| crystal | space group | method | result |
|---|---|---|---|
| NbNi5 | F-43m | r2SCAN meta-GGA | local magnetic moment on Nb -0.07 μB |
| AmCsI3 | Cmcm | r2SCAN+rVV10 | local magnetic moment on Am 6.71 μB |
| Fr2KZnF6 | Fm-3m | r2SCAN meta-GGA | local magnetic moment on Zn 0.27 μB; local magnetic moment on F 0.12 μB |
| TeY | P-6m2 | r2SCAN+rVV10 | local magnetic moment on Y 0.33 μB |